First-principles data

| Crystal | Space group | Method | Total magnetic moment per atom [μ_B/atom] |
|---|---|---|---|
| hexagonal ThRhSi (thorium rhodium silicide) | P6$_3$/mmc | DFT-r2SCAN | 0.00 |
| monoclinic Sb$_4$(AsO$_4$)$_3$(PO$_4$) | P2$_1$/m | DFT-r2SCAN | 0.00 |
| tetragonal LiInI$_4$ (lithium indium iodide) | I-4 | DFT (LDA) | 0.00 |
| petzite (AuAg3Te2) | - | r²SCAN+rVV10 | 0.00 |